polar orthorhombic HfO2 (space group 29) with cation-site Gd at 12.5% and compensating O vacancies on 3.12% of the O sublattice, (001) epitaxial film, -2% biaxial strain, alloy modeled by one Hf28Gd4O62 SQS, polarization reversal of 32 formula units along the lowest path found without constraints by r2SCAN+rVV10 (remark: the saddle is unconfirmed; 4f levels left out) → V‡ per cation site 33.07 Å³, theoretical electronic band gap (at the transition state) 4.5 eV